compound	symmetry	method	calculated optical absorption onset relative to E_g [eV]	direct absorption edge (α = 10 μm⁻¹) [eV]	optical absorption coefficient for vertical transitions at a wavelength of 589 nm [per μm]	ideal PCE at 0.5 μm absorber thickness (direct transitions only) [%]
orthorhombic AuSe3TlU	Cmcm, no. 63	r2SCAN+rVV10 shifted to the HSE06 gap	0.56	2.23	2.3	13.8
rhombohedral BiCO3	R-3m, no. 166	r2SCAN shifted to the HSE06 gap with spin–orbit coupling	0.20	2.60	0.00	15.4